Calculated properties

[DFT-HSE06] rhombohedral Ga8ZrC7 (R-3m, #166): calculated band gap = 0.40 eV
[DFT-r2SCAN] triclinic VBa4N4 (P-1, #2): electronic permittivity by r2SCAN = 13.59
[DFT-r2SCAN] D022 Ga3Nb: formation energy = -0.35 eV per atom
[r²SCAN+rVV10] tetragonal Ga2GeSe (I-42d, #122), neutral missing Ga atom (VGa), Ga-rich: formation energy = 2.14 eV
[DFT-r2SCAN] cubic IrHo(2 2 1) surface (Pm-3m, #221): work function = 3.28 eV
[DFT-r2SCAN] orthorhombic Ga3Pd5 (Pbam, #55): density = 10.55 g/cm³, energy above competing phases = 13 meV/atom, cohesive energy = 4.25 eV/atom, states at Fermi level = 0.39 per eV per atom
[DFT-r2SCAN] cubic Ta3TiC4 (Pm-3m, #221), dilute Pt solute: heat of solution of Pt on C's site = 3.23 eV, heat of solution of Pt on C's site at saturation = 4.02 eV, change of volume by one atom of Pt on C's site = 14.9 Å³
[DFT-r2SCAN] Ti2Zn2In (Cmmm), (041) surface: surface energy = 1.44 J/m²
[RPBE] Sn4SbSe7 (Cm), (101) surface: surface energy = 0.01 J/m²
[r²SCAN+rVV10] TlCuTe2 (I-42d): volume = 30.8 Å³ per atom
[r²SCAN+rVV10] Hg8Cd7RuTe8Se8 (P1): density = 6.88 g/cm³, energy above competing phases = 127 meV/atom, cohesive energy = 2.29 eV/atom, states at Fermi level = 0.00 per eV per atom
[DFT-r2SCAN] orthorhombic Ni3Fe5 (Cmmm, #65): formation energy = -0.04 eV per atom